DFT results

Crystal & Symmetry & Functional & Remark & ΔE$_{mix}$ vs. Pnma Sb$_{2}$Se$_{3}$ and Pnma As$_{2}$Se$_{3}$ [meV/atom] \\
\hline
Sb$_{3}$As$_{5}$Se$_{12}$ & Pm & LDA & doubtful: it includes the strain energy of another functional's geometry & 13.24 \\